Calculated properties

Calculations on orthorhombic In₂GaPSb₂ (space group Imm2, orthorhombic) with DFT (PBE) yield a cell length a of 4.410 Å, a b lattice parameter of 13.34 Å, a cell length c of 6.250 Å, a ρ of 5.181 g/cm³, an average nearest-neighbor distance of 2.600 Å and a smallest first-neighbour distance of indium of 2.585 Å.
Calculations on rhombohedral ordered Ta₀.₈Nb₀.₂C (space group R-3m, rhombohedral) (uniaxial strain ε = -3% along [0001]) with DFT (PBE) yield a cell length a of 3.195 Å, a cell length c of 37.63 Å, a ρ of 13.13 g/cm³, an average nearest-neighbor distance of 2.227 Å, a smallest first-neighbour distance of tantalum of 2.220 Å and a longest Ta bond length in the first coordination shell of 2.233 Å.
Calculations on trigonal Sc₂Ge₂Te₅ (space group P-3m1, trigonal) (uniaxial strain ε = -3% along [1-100]) with rev-vdW-DF2 yield a cell length a of 4.082 Å, a cell length c of 17.21 Å, a ρ of 5.735 g/cm³, an average nearest-neighbor distance of 2.893 Å, a smallest first-neighbour distance of tellurium of 2.824 Å and a longest Te bond length in the first coordination shell of 3.065 Å.
With DFT (PBEsol), we obtain for monoclinic CuCrO₂ (space group C2/m, monoclinic) a cell length a of 4.931 Å, a b lattice parameter of 2.959 Å, a cell length c of 5.962 Å, a ρ of 5.835 g/cm³, an average nearest-neighbor distance of 1.872 Å and an angle between the a and c axes of the conventional cell of 105.1 degrees.
With DFT (PBE), we obtain for Pt3Ni3Al2 (space group Pmmm) a cell length a of 3.641 Å, a b lattice parameter of 3.838 Å, a cell length c of 7.594 Å, a ρ of 12.76 g/cm³, an average nearest-neighbor distance of 2.584 Å and a smallest first-neighbour distance of aluminum of 2.567 Å.
In experiments on unstrained CoF2 (P42/mnm), the density is 4.43 g/cm³. In experiments on unstrained CoF2 (rutile, P42/mnm), a = 4.7, c = 3.18 Å. With DFT (PBEsol), we obtain for tetragonal CoF₂ (space group P4₂/mnm, tetragonal) ((001) in-plane biaxial strain of -1.6%) a cell length a of 4.542 Å, a cell length c of 3.237 Å, a ρ of 4.821 g/cm³, an average nearest-neighbor distance of 1.956 Å, a smallest first-neighbour distance of cobalt of 1.956 Å and a longest Co bond length in the first coordination shell of 2.048 Å.
With r2SCAN meta-GGA, we obtain for orthorhombic HfTi₂NbSi₄ (space group Pmmm, orthorhombic) ((001) in-plane biaxial strain of -1.2%) a cell length a of 3.613 Å, a b lattice parameter of 4.443 Å, a cell length c of 7.652 Å, a ρ of 6.481 g/cm³, an average nearest-neighbor distance of 2.620 Å and a smallest first-neighbour distance of niobium of 2.606 Å.
With DFT (PBE), we obtain for a freestanding sheet of ordered Sn₀.₅Ge₀.₅S₂ (uniaxially strained in-plane by -2%, normal to a shortest lattice vector) a cell length a of 3.590 Å, a b lattice parameter of 6.074 Å, an average nearest-neighbor distance of 2.458 Å, a vertical distance between the top and bottom atoms of 2.923 Å, a smallest first-neighbour distance of sulfur of 2.418 Å and a longest S bond length in the first coordination shell of 2.568 Å.
Calculations on trigonal ordered In₀.₅Sc₀.₅N (space group P3m1, trigonal) with r2SCAN meta-GGA yield a cell length a of 3.553 Å, a cell length c of 5.493 Å, a ρ of 5.193 g/cm³ and an average nearest-neighbor distance of 2.123 Å.
With DFT (PBE), we obtain for rhombohedral ordered In₀.₅Ga₀.₅P₀.₅As₀.₅ (space group R3m, rhombohedral) ((0001) in-plane biaxial strain of +1%) a cell length a of 4.183 Å, a cell length c of 20.18 Å, a ρ of 4.733 g/cm³, an average nearest-neighbor distance of 2.470 Å, a smallest first-neighbour distance of gallium of 2.384 Å and a longest Ga bond length in the first coordination shell of 2.541 Å.
With r2SCAN meta-GGA, we obtain for Zn2Al5 (space group C2/m) (-3% biaxial strain in the (001) plane) a cell length a of 9.039 Å, a b lattice parameter of 2.759 Å, a cell length c of 8.677 Å, a ρ of 4.098 g/cm³, an average nearest-neighbor distance of 2.748 Å and a smallest first-neighbour distance of aluminum of 2.742 Å.
With PBE+D3(BJ), we obtain for monoclinic W₂MoS₅Se (space group Cm, monoclinic) a cell length a of 12.33 Å, a b lattice parameter of 3.178 Å, a cell length c of 9.545 Å, a ρ of 7.299 g/cm³, an average nearest-neighbor distance of 2.416 Å and an angle between the a and c axes of the conventional cell of 121.3 degrees.